* disilicon dinitride oxide (Si<sub>2</sub>N<sub>2</sub>O) [Cmc2<sub>1</sub>], substitutional aluminum impurity at the silicon site next to an oxygen-on-nitrogen antisite defect, ground-state structure at each charge state q: HSE (remark: the supercell may bias an open shell's anisotropy; a charge isn't stable at this strain; not checked against measurements) defect level E(+1/0) − E<sub>v</sub>, (001) biaxial strain of +2% -0.003 eV